Calculated properties

Q: What does transition-state theory on optB88-vdW//r2SCAN+rVV10 give for the reaction Ru(C6H6)(chd·H)* + H2 → Ru(chd·H)(H2)* + C6H6 (with further changes of bonds) on methylated amorphous SiO2 (a model of SiOCH), with 2.8 Si-CH3 and 1.4 OH per nm², carrying the product of O-H* + Ru(C6H6)(chd) → O-Ru(C6H6)(chd·H)* (at a gas pressure of 10 Pa, in a 1.45 nm² simulation cell) (remark: not checked against measurements; a lower path may exist; one patch of a glass that a learned potential made; other bonds change too; the slab may have a lower form)?
A: The base-10 logarithm of the per-site net rate in s⁻¹ at 150 °C, assuming no competing reactions is -8.8, the base-10 logarithm of the per-site net rate in s⁻¹ at 250 °C, assuming no competing reactions is -6.2, the base-10 logarithm of the per-site net rate in s⁻¹ at 350 °C, assuming no competing reactions is -4.5 and the base-10 logarithm of the per-site net rate in s⁻¹ at 450 °C, assuming no competing reactions is -3.3.